Computed values

DFT-HSE06 predicts that the (100) surface of K2CrO4 in Pnma (ending in K over 3 O, Cr and KO, from the bulk band edges) has an electron affinity (EA) of 2.84 eV. DFT-r2SCAN predicts that the Sr3Cu2Sc2O5S2 (001) surface in I4/mmm, #139 (outermost layer half a layer of Cu, subsurface S, from the bulk band edges) has an electron affinity (EA) of 2.81 eV.